First-principles data

DFT-r2SCAN predicts that a sodium-on-hafnium substitution (Na_Hf) in monoclinic HfO2 (P21/c) (charge -3, C1 symmetry, atom: the defect's Na, with 7 O as neighbours) has an on-site IFC along the stiffest principal axis (rest of the lattice fixed) of 7.30 eV/Å², an on-site force constant along the intermediate principal axis (all other atoms fixed) of 6.73 eV/Å² and a minimum principal value of the onsite force-constant tensor Φii (all other atoms clamped) of 5.29 eV/Å². r²SCAN molecular dynamics predicts that the recoil ejection of HCl from the surface of α-quartz SiO2(0001) with 9.7 geminal silanols per nm², then modified (added HCl: 4.2 per nm²) (kick along the outward normal to the group HCl as a whole, which has no covalent bonds to the surface and whose H lies 0.93 Å below the highest atom, 1.44 nm² cell at 0 K, one trajectory after a recoil of 0.381 eV) (remark: may be off, as the trajectory didn't conserve energy well) has an instantaneous restoring force experienced by the HCl moiety at time 314.8 fs of 0.08 eV/Å and an instantaneous restoring force experienced by the HCl moiety at time 383.8 fs of 0.07 eV/Å.